Calculated properties

Compound & Space group & Theory & Remark & Formation energy referenced to the Amm2 phases of Cd₃CoS₄ and Cd₃CoSe₄ [meV per atom] \\
\hline
CoCd₃Se₂S₂ & Amm2 & RPBE & doubtful: it includes the strain energy of another functional's geometry & 5.233 \\